DFT results

Within PBEsol, the (100) facet of monoclinic Al3Ga2Mg2 [C2/m] (14.2 Å film) is found to have a DOS within ~0.2 eV of EF of 0.373 states/eV per atom.